Simulation summary

According to hybrid DFT (HSE06), NpSbSe in P4/nmm has an average DOS within approximately ±0.2 eV of the Fermi level of 0.091 states/eV per atom, a spin polarization P close to the Fermi level of 62.34 % and a maximum local spin moment of 3.779 Bohr magnetons.
According to PBEsol+SOC, Ni$_5$Mo in P$\bar{6}$2m has an average DOS within approximately ±0.2 eV of the Fermi level of 1.145 states/eV per atom.
According to HLE17, Sn$_2$PSe$_2$ in R$\bar{3}$m has an average DOS within approximately ±0.2 eV of the Fermi level of 0.264 states/eV per atom.
At the MS-B86bl level, elpasolite-type AgKCs$_2$F$_6$ (remark: doubtful: the average over energy may be far from the value at the Fermi level itself, and can even change the other way) shows an average DOS within approximately ±0.2 eV of the Fermi level of 1.078 states/eV per atom.
According to revTPSS, SnIr$_7$ in Fm$\bar{3}$m (under uniaxial strain of +2.4% in the [110] direction) has an average DOS within approximately ±0.2 eV of the Fermi level of 0.802 states/eV per atom, a strain energy of 11.41 meV/atom and an applied uniaxial stress (σ > 0 for tension) of 10.34 GPa.
According to DFT-LDA, AuPd$_3$Ta$_4$ in Pm has an average DOS within approximately ±0.2 eV of the Fermi level of 0.710 states/eV per atom.
According to SG4, In$_4$CuPd$_2$ in C2/m (pressurized to 1 GPa) has an average DOS within approximately ±0.2 eV of the Fermi level of 0.352 states/eV per atom.
At the SG4 level, rock-salt GaAs in Fm-3m shows an average DOS within approximately ±0.2 eV of the Fermi level of 0.526 states/eV per atom and a mean Fermi speed of 9.643 10⁵ m/s.